Calculated properties

Q: What does rev-vdW-DF2 give for one B_Ti substitutional defect at 0.2 Å depth under the TiN(100) surface (boron relaxes away from the ideal site) (remark: run without spin, though it may be magnetic)?
A: The distance from the boron atom to its nearest titanium neighbor is 2.37 Å.